amorphous SiO2 with 4.1 OH per nm², C atom (in C2H5Al; bonded to 2 H, C and Al) of the adsorbed product of the step O-H* + O-AlEt2* → (O)2AlEt* + C2H6 (earlier: AlEt3 monomer binds at O-H and loses Et as C2H6), coverage 0.69 per nm² by PBEsol ΔSCF on r2SCAN+rVV10 geometries (remark: not checked against measurements; one small patch, and a learned potential made the glass; the surface is metastable, as it has a lower form; the product may have lower forms) => C 1s chemical shift referenced to C attached to 2 H, C and Al in triethylaluminum (TEA) vapor 0.72 eV
Sc-substituted GaN in the layered hexagonal phase, kept flat, with Sc at 16.7% cation-site occupancy, clamped to the wurtzite phase's (0001) plane at +3% biaxial strain, one quasi-random Ga40Sc8N48 cell by r²SCAN (remark: not checked against measurements) => a-axis lattice constant 3.339 Å, unit-cell dimension along the c axis 4.726 Å
H₂ on the (110) surface of molybdenum precovered with 2.7 CH₂CHCH₂ species per nm², 1.12 nm² cell by rev-vdW-DF2 (remark: this method missed its lab check on clean surfaces) => chemisorption or physisorption energy (negative if bound) -0.40 eV
low-density a-InGaZnO₄ (ρ = 5.24 g/cm³), Zn atom (neighbours O at 1.90, 1.98 and 2.06 Å; H at 1.62 Å; nearest metal Zn at 2.77 Å; 1.62 Å from the defect) at an O vacancy holding two H (charge 0; as two H on metals; the missing O was bonded to 2 In and 2 Zn; nearest metals In at 1.9 Å, In at 2.2 Å, Zn at 2.3 Å, Zn at 2.3 Å and Ga at 3.4 Å) by HSE06 on r2SCAN geometries (remark: such values missed their lab check; a learned potential made the glass; the sign means little, as η is near 1) => ⁶⁷Zn NMR quadrupolar coupling parameter C_Q 25.6 MHz, EFG tensor asymmetry 0.94
an isolated pair of neutral Se and W atoms, lowest electronic state found, spin-unrestricted by scalar-relativistic r2SCAN => expectation value of the total spin-squared operator S² at r = 0.35 Å 0.00, expectation value of the total spin-squared operator S² at r = 0.4 Å 2.01, expectation value of the total spin-squared operator S² at r = 0.45 Å 2.00, expectation value of the total spin-squared operator S² at r = 0.5 Å 0.00, expectation value of the total spin-squared operator S² at r = 0.6 Å 0.00, expectation value of the total spin-squared operator S² at r = 0.7 Å 0.00
uncovered (0001) face of ruthenium, F atom (bonded to 2 Ru of the surface) of reacted NF3 (split into N (on Ru) and 3 × F (on Ru)), coverage 0.99 per nm² by r2SCAN ΔSCF on r2SCAN+rVV10 geometries (remark: its lab check passed, but had no case like this; other products may be lower) => F 1s core-level binding energy (CLBE, Fermi-level reference, aligned to one measured peak) 682.78 eV
4H-SiC, interstitial C adjacent to B replacing Si, 4H polytype, charge +1, Cs symmetry, atom: the defect's C, with 1 B and 2 C as neighbours by r²SCAN => Einstein wavenumber ν̃_E in the stiffest direction with the remaining atoms held fixed 1076 1/cm, Einstein-oscillator wavenumber ν̃_E for one atom vibrating along its second-stiffest axis in an otherwise rigid lattice 876 1/cm, Einstein-oscillator wavenumber ν̃_E for one atom vibrating along its axis of smallest force constant in an otherwise rigid lattice 662 1/cm
SiH3CH2CHCH2 adsorbed on Ni/Si-terminated NiSi(111) by RPBE//rev-vdW-DF2 (remark: the same calculation in rev-vdW-DF2 missed its lab check; some starts fell apart, so it may be short-lived) => chemisorption or physisorption energy (negative if bound) -0.73 eV, E_f [CH₄(g)/SiH₄(g)/H₂(g) reference] 2.64 eV
TaSi₂ (P6₂22), Na replacing Ta, rich limits set by the pure elements or spontaneous vacancies, ignoring other compounds by PBEsol on r2SCAN geometries (remark: not checked against measurements) => dissolution energy of Na from bulk Na (Ta-rich) 3.84 eV, dissolution energy of Na from bulk Na (Si-rich) 2.10 eV
amorphous oxide of Ga and Zn in the atomic ratio 5:1, O atom (bonded to 3 Ga at 1.83 to 1.91 Å), defect-free, quenched sample 2 by r2SCAN with semicore states (remark: such values missed their lab check; a learned potential made the glass) => C_Q(¹⁷O) 5.80 MHz
Al₂O₃ (amorphous, 7.2 surface OH per nm²), surface Al atom (bonded to 5 O, and to N of the adsorbate; 1.8 Å below the adsorbate-free surface's top heavy atom) beside intact adsorbed HNEt2, coverage 0.90 per nm² by HSE06 ΔSCF on r2SCAN+rVV10 geometries (remark: one small patch, and a learned potential made the glass; the surface is metastable, as it has a lower form; its calibration, in a metal, may not carry over) => BE(Al 2p3/2) relative to E_vac of the surface prior to adsorption (single-line experimental calibration) 79.76 eV
a-HfO₂ with an OH site density of 6.7 sites/nm², reaction [C5H13O2Si]* + Ru(tmm)(CO)3 → [C5H13O2Si]Ru(tmm)(CO)2* + CO (Ru(tmm)(CO)3 = tricarbonyl(trimethylenemethane)ruthenium) at a full inhibitor layer of trimethoxy(propyl)silane (bound by Si(nPr)(OMe)3 + H* → SiC5H13O2* + CH4O; 2.5 per nm²), less one molecule per cell,, 1.19 nm² cell by HSE06-D3(BJ)//r2SCAN+rVV10 (remark: not checked against measurements; one patch of a glass that a learned potential made) => energy of the adsorbed products relative to the separated reactants 0.62 eV, overall energy change of reaction from isolated reactants to isolated products 0.81 eV
amorphous In-Ga-Zn oxide (In:Ga:Zn = 1:1:2), Zn atom (bonded to 4 O; 3.44 Å from the defect) at an O vacancy holding two H (charge 0; as two H on metals; the missing O was bonded to 3 In and 1 Zn; nearest metals In at 2.1 Å, Zn at 2.3 Å, In at 2.5 Å, In at 2.6 Å and Zn at 3.4 Å) by LAK on r2SCAN geometries (remark: such values missed their lab check; a learned potential made the glass; includes a lasting rearrangement of the glass) => ⁶⁷Zn NMR quadrupolar coupling parameter C_Q -16.6 MHz
splitting of cyclo[CH(SiI)CHCHCHCH]* into cyclopentadienyl* and SiI* on CsCl-type RuSi(110) with mixed Ru/Si termination by harmonic transition-state theory on rev-vdW-DF2 (remark: this method missed its lab check on barriers) => log10 of the forward rate constant in s⁻¹ at 200 °C 5.3, log10 of the forward rate constant in s⁻¹ at 300 °C 6.6, log10 of the forward rate constant in s⁻¹ at 400 °C 7.6, log10 of the reverse reaction rate per site in s⁻¹ at unit coverages and 300 °C 10.3
6-atom zinc nucleus on the surface of monolayer WSe₂, lowest flat-lying form by r2SCAN+rVV10 => r_min(Zn-Zn) within the cluster 2.53 Å, closest contact with a surface Se atom 3.06 Å, cluster net charge from Bader analysis 0.35 e, Hirshfeld-partitioned net spin moment on the supported cluster 0.0 Bohr magnetons, cluster–support adhesion energy, E_adh (gas-phase cluster fixed in the adsorbed geometry as reference, positive for binding) 1.81 eV
amorphous oxide of In and Zn in the atomic ratio 1:2, In atom (with a share of the trapped electrons; neighbours O at 2.12, 2.13, 2.25, 2.40 and 2.57 Å; nearest metal Zn at 2.68 Å; 3.93 Å from the defect) at interstitial H (charge -1; as a hydroxyl; nearest metals Zn at 2.4 Å, In at 2.4 Å, In at 2.8 Å, Zn at 3.0 Å and In at 3.0 Å) by r²SCAN (remark: such values missed their lab check, which had only other elements; a learned potential made the glass; it may ionize in a larger cell; metals trap two of the electrons, and in HSE06 such forms are almost never as stable as charge +1; the sign means little, as η is near 1) => C_Q(¹¹⁵In) -211 MHz, EFG tensor asymmetry 0.98